Calculated properties

crystal; space group; system; functional; V/N [Å³/atom]
Ti₅Ga; Cmmm, orthorhombic; -; DFT (PBEsol); 16.0
MgZn₃Se₂Te₂; P3m1, trigonal; P = 8 GPa; DFT (r2SCAN); 23.7
RbHSe; P2₁/m, monoclinic; -; hybrid DFT (HSE06); 30.1
Nb₃Mo; Fm-3m, cubic; -; DFT (PBEsol); 16.8